Computed values

PBEsol predicts that the face-centered cubic iridium (311) surface (film 13.9 angstroms in thickness) has a density of states within about 0.2 eV of the Fermi level of 1.116 states/eV per atom.
r²SCAN+D3(BJ) gives a neutral fluorine interstitial defect in MgCu₂O₄ (I4₁/amd, no. 141) (28 atoms/cell) a net spin moment of the cell of 1 μB and a largest spin moment on one atom of 0.509 μB.
LDA predicts that the Zr₄RuAlC₂ (112̄0) surface (P6̄m2, no. 187) (film 4.9 angstroms in thickness) (remark: doubtful: it includes the strain energy of another functional's geometry) has a surface energy of 2.42 J/m2.
HSEsol predicts that the (11-20) surface of ScCu4P2 (R-3m) (3.9 Å film) has a work function of 4.41 eV.